DFT results

Calculations on TaZn7 (space group Fm-3m) with HSE06 yield a density of states within about 0.2 eV of the Fermi level of 0.185 states/eV per atom.
Calculations on Si₄GeC₃ (space group P4̄3m) ((001) plane strained biaxially by +1.6%, remaining dimensions unchanged) with PBEsol yield a density of states within about 0.2 eV of the Fermi level of 0.136 states/eV per atom, an energy relative to the unstrained cell of 7.373 meV/atom and a mean in-plane stress, positive in tension of 5.694 GPa.